According to HSE06, orthorhombic NdRh2Cd [Pmma, no. 51] (remark: 4f levels left out) has a calculated band gap of 0.00 eV.

At the GGA-PBEsol level, monoclinic SiSe2 [P21/c, no. 14] (uniaxially strained by -2% along [010]) shows an energy relative to the unstrained cell of 0.527 meV/atom and a uniaxial stress, positive in tension of -0.297 GPa.

At the GGA-PBEsol level, triclinic La4InGa3O12 [P-1, no. 2] shows a transverse speed of sound in a polycrystal of 3.151 km/s and an elastic Debye temperature of 454.2 K.

According to r²SCAN, tetragonal Sc6In2CN [P4/mmm, no. 123] (+1.5% [110]/[001] shear strain) has a density of states within about 0.2 eV of the Fermi level of 0.370 states/eV per atom, an energy relative to the unstrained cell of 1.145 meV/atom and a shear stress of 1.338 GPa.

According to PET-OMat-S (machine-learned potential), triclinic Ga2AlTe4 [P1, no. 1] has a transverse speed of sound in a polycrystal of 1.523 km/s and an elastic Debye temperature of 156.7 K.

At the PBEsol+D3(BJ) level, rhombohedral Ca4HgPb2 [R-3m, no. 166] shows a volume of 29.0 Å³ per atom.

At the r²SCAN level, trigonal MgCu2Zn3O6 [P31m, no. 157] shows a density of states within about 0.4 eV of the Fermi level of 0.329 states/eV per atom, a spin polarisation near the Fermi level of -81.17 %, a shear modulus (Hill average) of 21.83 GPa, a Young's modulus (Hill average) of 62.31 GPa, an elastic constant C11 of 187.9 GPa and an elastic constant C12 of 123.7 GPa.

At the GGA-PBEsol level, tetragonal Ag2InGaS4 [I-42m, no. 121] shows a bulk modulus of 68 GPa.

At the SOGGA level, hexagonal Mn2Co3Si [P63/mmc, no. 194] shows a density of states within about 0.4 eV of the Fermi level of 1.218 states/eV per atom, a spin polarisation near the Fermi level of -22.39 % and a largest spin moment on one atom of 3.130 μB.

According to mBEEF, tetragonal MnCo2InN [P4/mmm, no. 123] has a net moment of 1.03 μB per atom.

At the PET-OMat-S (machine-learned potential) level, MnIrCoAl [P4/nmm] shows a bulk modulus of 198 GPa.

According to rVV10, triclinic C11H8BrN3O [P-1, no. 2] (at 4 GPa) (remark: doubtful) has a mean electron mass of 2.40 electron masses.

At the vdW-DF2 level, Ga2Te3 [I41md] (remark: doubtful) shows a mean electron mass of 0.41 electron masses. Experimentally, Ga2Te3 (α, cubic, F-43m) has an electron mass of 0.39 m_e.

At the r²SCAN level, SrSi4O9 [C2] shows a volume of 10.9 Å³ per atom.

At the HSE06 level, tetragonal HfV3 [P4/nmm, no. 129] shows a volume of 15.4 Å³ per atom.

According to PBEsol+SOC, CsCl-type MnPd (biaxial ε_∥ = +2.4%, (001) plane) (remark: not the ground state) has a density of states within about 0.2 eV of the Fermi level of 0.465 states/eV per atom, a largest spin moment on one atom of 3.889 μB and a largest orbital moment on one atom, in size of 0.027 μB. When unstrained MnPd (P4/mmm) is measured, the ordered moment is 4.4 μB (for Mn, neutron diffraction).

According to LAK, gahnite (ZnAl2O4) (remark: doubtful) has a hole mass (harmonic mean over directions) of 0.955 m_e.

At the GGA-PBEsol level, monoclinic InGa6P4Sb3 [Cm, no. 8] (+1.5% strain along the [010] axis, no transverse cell relaxation) shows a reflectance at 589 nm of 43.77 %, a refractive index at 589 nm of 4.473, an extinction coefficient at 589 nm of 1.367, a refractive index at 193 nm of 0.869 and an extinction coefficient at 193 nm of 2.441.

At the GGA-PBEsol level, orthorhombic Pd2AgAuZn [Cmcm, no. 63] shows a density of states within about 0.2 eV of the Fermi level of 0.281 states/eV per atom.

At the rVV10 level, tetragonal Fe6Co2MnNi [P4mm, no. 99] (remark: doubtful: it includes the strain energy of another functional's geometry) shows an energy of formation of 0.05 eV per atom.

At the r²SCAN level, monoclinic InSbSe2 [C2/m, no. 12] shows a mean distance from the Sb site to its 4 nearest neighbours of 2.964 Å.

According to SevenNet-l3i5 (machine-learned potential), cubic Pb2ZrTaO6 [Fm-3m, no. 225] (remark: without LO-TO splitting) has a top optical phonon of 754 cm⁻¹.

According to GGA-PBEsol, orthorhombic Au6CdBi [Pmm2, no. 25] has a density of states within about 0.2 eV of the Fermi level of 0.237 states/eV per atom, a shear modulus (Hill average) of 19.17 GPa, a Young's modulus (Hill average) of 54.73 GPa, a Poisson's ratio (Hill average) of 0.427, a longitudinal speed of sound in a polycrystal of 3.009 km/s and a transverse speed of sound in a polycrystal of 1.072 km/s.

According to HSE12s, Ta4V5 [P-3m1] (on the lattice of Ta4Nb5) has a density of states within about 0.2 eV of the Fermi level of 0.607 states/eV per atom, a spin polarisation near the Fermi level of -55.82 % and a largest spin moment on one atom of 2.369 μB.

According to r²SCAN, trigonal BaRhO6I [P312, no. 149] (remark: doubtful: two programs disagree under PBEsol) has a mean electron mass of 1.25 electron masses.

At the CAM-B3LYP level, rhombohedral LiAg2BiCl6 [R3, no. 146] shows a calculated smallest direct gap of 7.337 eV.

At the HLE17 level, a two-dimensional crystal of NbSe2Cl2 (uniaxially strained in-plane by +2%, normal to a shortest lattice vector, remaining dimensions unchanged) shows a mean electron mass of 1.45 electron masses.

At the GGA-PBEsol level, tetragonal HfVO4 [I-4m2, no. 119] shows an energy of formation of -2.93 eV per atom.

At the rev-vdW-DF2 level, Y3PSb2 [P-3m1] shows a density of states within about 0.2 eV of the Fermi level of 0.170 states/eV per atom.

According to GGA-PBEsol, orthorhombic CaCoGe [Pnma, no. 62] (at 6 GPa) has a bulk modulus of 117 GPa.

At the GGA-PBEsol level, rhombohedral Zn3In2Se6 [R3, no. 146] (uniaxially strained by +0.75% along [11-20]) shows a hole mass (harmonic mean over directions) of 0.297 m_e, an energy relative to the unstrained cell of 0.225 meV/atom and a uniaxial stress, positive in tension of 0.438 GPa.

At the HSE06 level, tetragonal NbCo3Al2 [P4/mmm, no. 123] (remark: doubtful: it includes the strain energy of another functional's geometry) shows an energy of formation of -0.24 eV per atom.